Task: estimate the r2SCAN meta-GGA result for tetragonal AgZnIn [P4/nmm, No. 129].
Answer: resistivity times mean free path along worst axis 21.1 ×10⁻¹⁶ Ω m²

Q: What does r2SCAN meta-GGA give for tetragonal Pt5InP [P4/mmm, No. 123]?
A: The resistivity times mean free path along worst axis is 34.2 ×10⁻¹⁶ Ω m².